First-principles data

PET-OMat-S (machine-learned potential) predicts that InPd2RuMg3Ge2 [Amm2, #38] has a shear modulus (Hill average) of 33.05 GPa, a Young's modulus (Hill average) of 88.58 GPa, a highest zone-centre vibration of the computed cell of 279.7 cm⁻¹, an energy of mixing from Mg3RuPd2Ge3 and Mg3RuPd2In3 in the P-62m structure of -5.164 meV/atom, a Poisson's ratio (Hill average) of 0.340 and a longitudinal speed of sound in a polycrystal of 4.439 km/s.
r²SCAN+D3(BJ) predicts that Se incorporated on the O sublattice (Se_O) (4-fold site) in ZnPt2RhO6 [Cmmm, #65] (1 out of 18) has a density of states within about 0.4 eV of the Fermi level of 0.227 states/eV per atom, a spin polarisation near the Fermi level of -4.23 %, a net spin moment of the cell of 0.640 μB and a largest spin moment on one atom of 0.654 μB.
HSE12s predicts that the (110) Heusler AlCo2Nb surface (thickness t = 8.3 Å) (remark: doubtful) has a work function of 4.56 eV.
PBEsol gives neutral antisite Ca on the Bi sublattice (Ca_Bi) in Bi2RuCaO8 [P2/m, #10] (vs. pure elements, 24 atoms/cell) a formation energy of -2.95 eV.
r2SCAN predicts that Ni6PdV [P4/mmm, #123] has a density of states within about 0.4 eV of the Fermi level of 1.075 states/eV per atom, a spin polarisation near the Fermi level of -40.88 % and a largest spin moment on one atom of 0.448 μB.
HSE06 gives O substituting for F (2-fold site) in YCoF5 [C2/c] (1 in 20) a calculated gap between filled and empty levels of 3.119 eV, a net spin moment of the cell of 13 μB and a largest spin moment on one atom of 2.943 μB.
PET-OMAD-S (machine-learned potential) predicts that Y3C [Immm, #71] has a bulk modulus of 52 GPa.
r2SCAN gives Hf incorporated on the Ta sublattice (Hf_Ta) in ordered Ta0.5Nb0.5VN2 [P-6m2, #187] (1 out of 4) a lattice constant a of 2.886 Å, a lattice constant c of 10.73 Å, a mean distance from the doped site to its 6 nearest neighbours of 2.215 Å and a change in volume per atom of 0.584 %.